With r2SCAN meta-GGA, we obtain for Sc$_{3}$PdSn$_{3}$ in C2/m a real part of the dielectric constant at a wavelength of 633 nm of 3.3 and an absorptive part ε$_{2}$ of the complex permittivity for 633 nm light of 15.
Calculations on MgRu$_{2}$Al$_{10}$ in Cmcm with r2SCAN meta-GGA yield a real part of the dielectric constant at a wavelength of 633 nm of 11 and an absorptive part ε$_{2}$ of the complex permittivity for 633 nm light of 28.
Calculations on CaPdAgZn in R3m with r2SCAN meta-GGA yield a real part of the dielectric constant at a wavelength of 633 nm of -7.5 and an absorptive part ε$_{2}$ of the complex permittivity for 633 nm light of 4.0.
With r2SCAN meta-GGA, we obtain for Mg$_{2}$PdBi in Pmma a real part of the dielectric constant at a wavelength of 633 nm of -9.7 and an absorptive part ε$_{2}$ of the complex permittivity for 633 nm light of 11.
Calculations on Ti$_{4}$Nb$_{2}$Mo in P$\bar{1}$ with r2SCAN meta-GGA yield a real part of the dielectric constant at a wavelength of 633 nm of -5.6 and an absorptive part ε$_{2}$ of the complex permittivity for 633 nm light of 22.
With r2SCAN meta-GGA, we obtain for CaY$_{2}$Pd$_{4}$Ga$_{2}$ in C2/m a real part of the dielectric constant at a wavelength of 633 nm of -7.3 and an absorptive part ε$_{2}$ of the complex permittivity for 633 nm light of 10.
With r2SCAN meta-GGA, we obtain for CeRh$_{2}$Si$_{2}$ in I4/mmm a real part of the dielectric constant at a wavelength of 633 nm of -2.9 and an absorptive part ε$_{2}$ of the complex permittivity for 633 nm light of 19.
With r2SCAN meta-GGA, we obtain for Hf$_{2}$TiRh$_{9}$ in P4/mmm a real part of the dielectric constant at a wavelength of 633 nm of -3.8 and an absorptive part ε$_{2}$ of the complex permittivity for 633 nm light of 27.
With r2SCAN meta-GGA, we obtain for TaRh$_{2}$Ir in P4/mmm a real part of the dielectric constant at a wavelength of 633 nm of 24 and an absorptive part ε$_{2}$ of the complex permittivity for 633 nm light of 30.
With r2SCAN meta-GGA, we obtain for SrPd$_{3}$Au$_{9}$ in C2/m a real part of the dielectric constant at a wavelength of 633 nm of -4.6 and an absorptive part ε$_{2}$ of the complex permittivity for 633 nm light of 14.
With r2SCAN meta-GGA, we obtain for HoNiGe in Pnma a real part of the dielectric constant at a wavelength of 633 nm of 2.6 and an absorptive part ε$_{2}$ of the complex permittivity for 633 nm light of 16.
Calculations on Y4PtTe2S in P2/m with r2SCAN+rVV10 yield a real part of the dielectric constant at a wavelength of 633 nm of 3.9 and an absorptive part ε$_{2}$ of the complex permittivity for 633 nm light of 5.0.
Calculations on MgIn in Pmma with r2SCAN meta-GGA yield a real part of the dielectric constant at a wavelength of 633 nm of -22 and an absorptive part ε$_{2}$ of the complex permittivity for 633 nm light of 23.
Calculations on Ba$_{3}$Au$_{2}$Zn$_{2}$ in Immm with r2SCAN meta-GGA yield a real part of the dielectric constant at a wavelength of 633 nm of -9.5 and an absorptive part ε$_{2}$ of the complex permittivity for 633 nm light of 12.
With r2SCAN meta-GGA, we obtain for Sr$_{2}$Ag$_{5}$Al$_{5}$ in Amm2 a real part of the dielectric constant at a wavelength of 633 nm of -2.5 and an absorptive part ε$_{2}$ of the complex permittivity for 633 nm light of 26.
With r2SCAN meta-GGA, we obtain for Zn$_{4}$GaAl$_{4}$ in I4/mmm a real part of the dielectric constant at a wavelength of 633 nm of -32 and an absorptive part ε$_{2}$ of the complex permittivity for 633 nm light of 40.
Calculations on Mg7Au2In in I4/mmm with r2SCAN meta-GGA yield a real part of the dielectric constant at a wavelength of 633 nm of -15 and an absorptive part ε$_{2}$ of the complex permittivity for 633 nm light of 26.
With r2SCAN meta-GGA, we obtain for Tb$_{5}$Si$_{3}$B in P6$_{3}$/mcm a real part of the dielectric constant at a wavelength of 633 nm of 3.2 and an absorptive part ε$_{2}$ of the complex permittivity for 633 nm light of 15.
Calculations on Zr3Pd3Zn2 in P63/mcm with r2SCAN meta-GGA yield a real part of the dielectric constant at a wavelength of 633 nm of 2.8 and an absorptive part ε$_{2}$ of the complex permittivity for 633 nm light of 23.
Calculations on Cu3Ag in C2/m with r2SCAN meta-GGA yield a real part of the dielectric constant at a wavelength of 633 nm of -11 and an absorptive part ε$_{2}$ of the complex permittivity for 633 nm light of 6.3.
With r2SCAN meta-GGA, we obtain for ScTiBe2Si2 in P-3m1 a real part of the dielectric constant at a wavelength of 633 nm of 4.3 and an absorptive part ε$_{2}$ of the complex permittivity for 633 nm light of 18.
With r2SCAN meta-GGA, we obtain for LaY$_{5}$Cu$_{4}$ in P4/mmm a real part of the dielectric constant at a wavelength of 633 nm of -6.0 and an absorptive part ε$_{2}$ of the complex permittivity for 633 nm light of 11.
Calculations on Ca$_{2}$Au$_{2}$In$_{3}$Ga in Cm with r2SCAN meta-GGA yield a real part of the dielectric constant at a wavelength of 633 nm of -2.3 and an absorptive part ε$_{2}$ of the complex permittivity for 633 nm light of 21.
Calculations on NiRuGaAl in Pmmm with r2SCAN meta-GGA yield a real part of the dielectric constant at a wavelength of 633 nm of -3.1 and an absorptive part ε$_{2}$ of the complex permittivity for 633 nm light of 20.
With r2SCAN meta-GGA, we obtain for Ca2AuSi3 in Fmmm a real part of the dielectric constant at a wavelength of 633 nm of 16 and an absorptive part ε$_{2}$ of the complex permittivity for 633 nm light of 11.
Calculations on Mg$_{2}$FeO$_{4}$ in Fd$\bar{3}$m with r2SCAN+U yield a real part of the dielectric constant at a wavelength of 633 nm of 0.10 and an absorptive part ε$_{2}$ of the complex permittivity for 633 nm light of 0.20.
Calculations on MgZrAu2Zn2 in P-3m1 with r2SCAN meta-GGA yield a real part of the dielectric constant at a wavelength of 633 nm of 0.55 and an absorptive part ε$_{2}$ of the complex permittivity for 633 nm light of 15.
With r2SCAN meta-GGA, we obtain for Sr$_{3}$Ag$_{7}$Ga$_{2}$ in R$\bar{3}$m a real part of the dielectric constant at a wavelength of 633 nm of -16 and an absorptive part ε$_{2}$ of the complex permittivity for 633 nm light of 11.
With r2SCAN meta-GGA, we obtain for PrRuSi in P4/nmm a real part of the dielectric constant at a wavelength of 633 nm of 8.0 and an absorptive part ε$_{2}$ of the complex permittivity for 633 nm light of 14.
With r2SCAN meta-GGA, we obtain for V3Mo3Ge2 in R32 a real part of the dielectric constant at a wavelength of 633 nm of 5.5 and an absorptive part ε$_{2}$ of the complex permittivity for 633 nm light of 37.
With r2SCAN meta-GGA, we obtain for ZrAgAu$_{6}$ in C2/m a real part of the dielectric constant at a wavelength of 633 nm of 1.9 and an absorptive part ε$_{2}$ of the complex permittivity for 633 nm light of 18.
With r2SCAN meta-GGA, we obtain for YZrZn$_{10}$ in Pmmm a real part of the dielectric constant at a wavelength of 633 nm of 5.7 and an absorptive part ε$_{2}$ of the complex permittivity for 633 nm light of 21.